Simulation summary

gas-phase dissociative ionization e⁻ + GaCl2(Me-amd) → GaCl(Me-amd) + Cl⁺ + 2 e⁻, Me-amd: N,N'-dimethylacetamidinato by B2GP-PLYP-D3(BJ)//ωB97X-D3(BJ) (remark: not checked against measurements) => 0 K thermochemical threshold energy 17.41 eV
gas-phase dissociative ionization e⁻ + BH2(NHtBu) → BH(NHtBu)⁺ + H + 2 e⁻ by PBE0-D3(BJ)//ωB97X-D3(BJ) (remark: not checked against measurements) => 0 K thermochemical threshold energy 10.60 eV
gas-phase dissociative electron attachment e⁻ + GeMe3(vinyl) → GeMe3⁻ + C2H3 by PBE0-D3(BJ)//ωB97X-D3(BJ) (remark: not checked against measurements) => 0 K thermochemical threshold energy 2.57 eV
reaction CoClBr(g) + e⁻ → CoCl⁺(g) + Br⁻(g) + e⁻ by PBE0-D3(BJ)//ωB97X-D3(BJ) (remark: not checked against measurements) => 0 K thermochemical threshold energy 9.02 eV
the gas-phase dissociative ionization e⁻ + VS2 → VS + S⁺ + 2 e⁻ by ωB97M-V//ωB97X-D3(BJ) (remark: not checked against measurements; unsure, as CCSD(T) disagrees) => 0 K thermochemical threshold energy 14.19 eV
gas-phase ion-pair formation e⁻ + Si(nPr)(OMe)3 → Si(OMe)3⁻ + nPr⁺ (rearranged) + e⁻ by r2SCAN-D4//ωB97X-D3(BJ) (remark: not checked against measurements) => 0 K thermochemical threshold energy 9.65 eV
dissociative ionization of gaseous RuCl3Br into RuCl3 + Br⁺ + 2 e⁻ by electron impact by ωB97M-V//ωB97X-D3(BJ) (remark: not checked against measurements; a ground state's spin is unsure) => 0 K thermochemical threshold energy 13.53 eV
dissociative attachment of a free electron to an isolated PS molecule to form P⁻ and S by CCSD(T)//ωB97X-D3(BJ) (remark: not checked against measurements) => 0 K thermochemical threshold energy 3.65 eV